Computed values

Crystal	Symmetry	Functional	Unscreened Drude plasma energy [eV]	Smallest principal Drude plasma energy ħω_p [eV]	Energy of the lowest-lying plasmon [eV]	Plasmonic figure of merit −ε′/ε″ at 633 nm	Fraction of incident sunlight absorbed by an opaque specimen [%]	Visible transmittance T_vis at a film thickness of 10 nm [%]
Ca-Pd-Ga compound Ca4PdGa3	Pmm2, no. 25	r²SCAN	3.44	1.79	11.08	0.43	39	36